CsAgCdSe$_2$ (space group I-4m2)
functional: SevenNet-0 (machine-learned potential)
volume: 31 Å³ per atom

HfZrTi2As2 (space group I4mm)
functional: DFT-r2SCAN
volume: 17 Å³ per atom